First-principles data

When trigonal AlAs2Ga5P4 in P3m1 (+2% [11-20] uniaxial strain) is calculated with r2SCAN meta-GGA, the calculated band gap is 0.69 eV.